Calculated properties

BEEF-vdW on rescaled rev-vdW-DF2 geometries run on As in place of one Si atom 4.5 Å below the Si-terminated IrSi(011) surface, axes b < a < c (remark: the same calculation in rev-vdW-DF2 missed its lab check on pure metals; a whole plane shifted sideways, so it may depend on the slab's size) finished: substitution energy of As for Si (As referenced to gas-phase AsH3 minus 3/2 H2, Si to solid Si) = 0.30 eV
RPBE on rescaled rev-vdW-DF2 geometries run on single Sn-for-Nb substitution 1.2 Å under the terminating Si plane of NbSi2(10-12), off-site relaxation of Sn (remark: the same calculation in rev-vdW-DF2 missed its lab check on pure metals) finished: E_f(Sn_Nb) with μ_Sn from solid α-Sn and μ_Nb from solid Nb = 1.78 eV, energy change on moving the impurity to this site from an equivalent site 4.1 Å below the surface = -2.82 eV
PBEsol on r²SCAN geometries run on Ir substituting for Zr in amorphous Cu50Zr50, avg. over sites (remark: not checked against measurements; a learned potential made the glass; only 1 site gave a value) finished: substitution energy relative to bulk Ir and bulk Zr = -0.55 eV
rev-vdW-DF2 run on O in place of one Si atom 4.4 Å below the Si-terminated C54-TiSi2(111) surface, axes a < b < c, O relaxes off the site (remark: this method missed its lab check on pure metals; the clean surface is partly reconstructed) finished: E_sub (O from H2O(g) − H2(g), Si to Si(s)) = 1.59 eV
rev-vdW-DF2 run on F in place of one Al atom in the top plane of the Al/Rh-terminated RhAl(110) surface, F relaxes off the site (remark: this method missed its lab check on pure metals; metastable, as the impurity lies over 1 eV lower away from the site) finished: E_f(F_Al) vs. HF(g) − 0.5 H2(g) and solid Al = 2.82 eV, energy change on moving the impurity to this site from an equivalent site 4.3 Å below the surface = -2.13 eV
r²SCAN+rVV10 on rescaled rev-vdW-DF2 geometries run on Ag in place of one Si atom in the top plane of the Si-terminated TaSi2(10-12) surface (remark: the same calculation in rev-vdW-DF2 missed its lab check on pure metals) finished: ΔE_sub (Ag from Ag(s), Si to Si(s)) = 1.79 eV, energy change on moving the impurity to this site from an equivalent site 4.2 Å below the surface = -0.73 eV
rev-vdW-DF2 run on substitutional W on one Si site 4.5 Å below the Si-terminated CoSi2(111) surface (remark: this method missed its lab check on pure metals; the thin clean slab is slightly more stable with its upper planes slid) finished: ΔE_sub (W from W(s), Si to Si(s)) = 0.85 eV, energy change on moving the impurity to this site from an equivalent site 6.1 Å below the surface = 0.02 eV
rev-vdW-DF2 run on Co/Si-terminated CoSi(100) with one Co atom 4.3 Å below the surface replaced by N, off-site relaxation of N (remark: this method missed its lab check on pure metals; the clean slab may be magnetic) finished: reaction energy for substituting N for Co, consuming NH3(g) and releasing 3/2 H2(g) and ferromagnetic Co(s) = 3.86 eV
rev-vdW-DF2 run on As in place of one N atom 4.8 Å below the N-terminated ε-TaN(10-11) surface (remark: this method missed its lab check on pure metals) finished: substitution energy (As taken from gaseous AsH3 minus 3/2 H2, N returned to gaseous NH3 minus 3/2 H2) = 4.67 eV
BEEF-vdW on rescaled rev-vdW-DF2 geometries run on substitutional As atom in the top layer of W(100) (remark: the same calculation in rev-vdW-DF2 missed its lab check on pure metals; metastable, as the impurity lies lower away from the site) finished: substitution energy of As for W (As referenced to gas-phase AsH3 minus 3/2 H2, W to solid W) = -2.50 eV, energy change on moving the impurity to this site from an equivalent site 4.6 Å below the surface = -4.00 eV
PBEsol on r²SCAN geometries run on Mo substituting for Ru in amorphous Ru37Ta37N26, avg. over sites (remark: not checked against measurements; a learned potential made the glass; only 2 sites gave a value) finished: substitution energy relative to bulk Mo and bulk Ru = 0.38 eV
BEEF-vdW on rescaled rev-vdW-DF2 geometries run on Cu in place of one Ni atom 4.4 Å below the Ni-terminated δ-Ni2Si(100) surface, axes b < a < c (remark: the same calculation in rev-vdW-DF2 missed its lab check on pure metals; the clean slab may be magnetic) finished: ΔE for host + Cu(s) → host with Cu replacing one Ni + Ni(s, ferromagnetic) = 0.74 eV
BEEF-vdW on rescaled rev-vdW-DF2 geometries run on one gallium atom incorporated on the silicon sublattice in the outermost plane of the silicon-terminated (110) face of Mo3Si (remark: the same calculation in rev-vdW-DF2 missed its lab check on pure metals) finished: substitution energy of Ga for Si (Ga referenced to gas-phase GaH3 minus 3/2 H2, Si to solid Si) = -1.01 eV, energy change on moving the impurity to this site from an equivalent site 3.2 Å below the surface = -0.26 eV
RPBE on rescaled rev-vdW-DF2 geometries run on H in place of one Mo atom 3.1 Å below the Si-terminated tetragonal MoSi2(112) surface, H sits at the side of the vacancy, whose formation is included (remark: the same calculation in rev-vdW-DF2 missed its lab check on pure metals) finished: substitution energy (H taken from gaseous ½ H2, Mo returned to solid Mo) = 3.45 eV, energy change on moving the impurity to this site from an equivalent site 5.0 Å below the surface = -0.49 eV
r²SCAN+rVV10 on rescaled rev-vdW-DF2 geometries run on one silicon atom incorporated on the aluminum sublattice in the outermost plane of the aluminum-terminated (100) face of NiAl (remark: the same calculation in rev-vdW-DF2 missed its lab check on pure metals; the clean slab may be magnetic) finished: ΔE_sub (Si from Si(s), Al to Al(s)) = 0.36 eV
rev-vdW-DF2 run on F substituting for one Ir atom 4.6 Å beneath the stepped Ir(211) surface (remark: this method missed its lab check on pure metals) finished: E_f(F_Ir) vs. HF(g) − 0.5 H2(g) and solid Ir = 4.39 eV